Within r2SCAN+rVV10, a substrate-free film of 6 cation layers cut parallel to (101̄0) from a wurtzite-type AlN crystal (P63mc) (3×2 cell, bare, doped with 1 Ga for Al per 92 Å² cell, dopants in the second cation layer) (remark: not checked against measurements) is found to have a solution energy (taking up wurtzite GaN and giving off wurtzite AlN) of 0.005 eV per Ga and a change in vacuum-level offset upon doping (face nearer the dopants minus far face) of 0.00 eV.

Within r2SCAN on r2SCAN+rVV10 geometries, an unsupported (001) nanosheet comprising 6 cationic layers of orthorhombic Pca21-Hf₀.₅Zr₀.₅O₂ (polar axis c, Hf and Zr in alternate planes, 1×2 cell, with 2 × (OH⁻ added on the positive face and H⁺ added on the negative face), doped with 2 Ga for Hf and 1 O vacancy per 53 Å² cell, dopants in the outermost cation layer at the polarization's negative face) (remark: not checked against measurements; includes a lasting rearrangement of the host) is found to have an E_sol(Ga) per Ga, β-Ga₂O₃ absorbed, monoclinic HfO₂ expelled of -0.099 eV per Ga.